Mg2YSi2 (P4/mmm, tetragonal), +1.6% biaxial strain in the (001) plane by r2SCAN -> atomic volume 20.7 Å³/atom